A pair made of nitrogen incorporated on the oxygen sublattice and chlorine incorporated on the oxygen sublattice in sapphire (aluminum(III) oxide) (charge +1, spin 1/2, about C1 symmetry, nucleus: N with 4 Al at 1.91 to 2.02 Å, part of the defect and with the most spin) was studied in r2SCAN on HSE06 geometries (remark: in a test radical the isotropic part was over 25% off the all-electron value), where its isotropic hyperfine parameter A_iso of ¹⁴N equals 46.5 MHz and its axial part b of the ¹⁴N hyperfine interaction (A∥ = a_iso + 2b) equals 38.7 MHz.